According to r2SCAN molecular dynamics, the recoil ejection of Cl from the surface of α-cristobalite SiO2(101) with 4.9 single silanols per nm², then modified (added HCl: 0.6 per nm²) (PKA: Cl with 1 Cl–Si bond to the surface, depth from topmost atom: 1.59 Å, E<sub>PKA</sub> = 6.793 eV, direction: outward normal, cell: 1.63 nm², temperature: 0 K, one trajectory) has a F<sub>restoring</sub> on Cl at t = 8.79 fs of 3.29 eV/Å, a F<sub>restoring</sub> on Cl at t = 19.29 fs of 2.87 eV/Å, a F<sub>restoring</sub> on Cl at t = 31.29 fs of 2.12 eV/Å, a F<sub>restoring</sub> on Cl at t = 44.79 fs of 1.22 eV/Å, a F<sub>restoring</sub> on Cl at t = 61.29 fs of 0.79 eV/Å and a F<sub>restoring</sub> on Cl at t = 80.79 fs of 0.52 eV/Å.
At the r2SCAN+rVV10 level, hexafluoroacetylacetone (enol) adsorbed on TiN(111), with a full layer of O in the places of the next N (coverage 1.08 per nm², intact) (remark: not checked against measurements; an idealized termination; a bond of the surface opens) shows a ΔE<sub>ads</sub> (negative means binding) of -0.99 eV.